{"formula": "antifluorite Rh2P(110) grown on monoclinic Cu2SnS3(010)", "xc": "r²SCAN+rVV10", "shortest distance across [Å]": 2.32, "interface dipole [eV]": 0.0448}